Formula & Symmetry & System & Method & Result \\
\hline
monoclinic cobalt monogermanide & C2/m & - & DFT-PBEsol & mean density of states in a window of roughly ±0.4 eV centred on E$_{F}$ 0.683 states/eV per atom \\
Ti$_{3}$V$_{3}$C$_{5}$N & P4/mmm & substitutional O impurity at the C site (O$_\text{C}$) (site 3 of 3), 1/20 substitution & DFT-PBEsol & mean density of states in a window of roughly ±0.4 eV centred on E$_{F}$ 0.457 states/eV per atom; spin polarization near the Fermi level 0.35 %; net spin magnetisation per cell 0.147 μB; largest atomic spin magnetic moment 0.041 μB \\